compound, case, theory, remark, result
clean α-Al2O3(1-102) surface, "O atom (bonded to H and C, and to Al of the surface; donating an H bond to O) of intact adsorbed MeOH, adsorbed at an areal density of 0.82/nm²", r2SCAN+rVV10, -, oxygen–hydrogen bond length 1.03 Å; oxygen–carbon bond length 1.44 Å; O(adsorbate)-Al(surface) bond distance 1.91 Å; H···O distance as donor D in D–H···O 1.57 Å; Δz above the uppermost heavy atom of the adsorbate-free surface 1.4 Å
"hydroxylated (-111) surface of monoclinic HfO2 (2.3 terminal OH/nm², 2.3 bridging OH/nm², 2.3 H2O/nm²)", "surface O atom (bonded to H and 3 Hf; 1.6 Å below the adsorbate-free surface's top heavy atom) beside reacted NF3 (split into FNO (with O from the slab, with no bond to the surface) and 2 × F (on Hf)), adsorbed at an areal density of 0.76/nm²", r2SCAN+rVV10, other products may be lower, oxygen–hydrogen bond length 0.97 Å; shortest O-Hf bond distance 2.22 Å; longest O–Hf bond length 2.36 Å
clean rutile TiO2(110) surface, "surface O atom (bonded to H and 2 Ti; level with the adsorbate-free surface's top heavy atom) beside reacted hexafluoroacetylacetone (enol) (split into C5HF6O2 (on Ti) and H (on O)), adsorbed at an areal density of 0.87/nm²", r2SCAN+rVV10, other products may be lower, oxygen–hydrogen bond length 0.96 Å; shortest O-Ti bond distance 2.01 Å; longest O–Ti bond length 2.02 Å
"hydroxylated wurtzite ZnO(0001), with 5.6 bridging OH per nm²", "surface O atom (bonded to H and Zn, and to B of the adsorbate; donating an H bond to O; 0.6 Å above the adsorbate-free surface's top heavy atom) beside reacted B2H6 (rearranged), coverage 0.92 per nm²", r2SCAN+rVV10, the slab has an unscreened polarization field; other products may be lower, oxygen–hydrogen bond length 1.07 Å; oxygen–zinc bond length 2.00 Å; r(O_surf–B_ads) 1.42 Å; H···O distance as donor D in D–H···O 1.42 Å